## LaCr3As3 (lanthanum chromium arsenide) [P1]
r2SCAN+rVV10 results
ΔH_f: -0.55 eV per atom

## MoBr4Cl [P-1]
r2SCAN+U+rVV10 results
ΔH_f: -0.56 eV per atom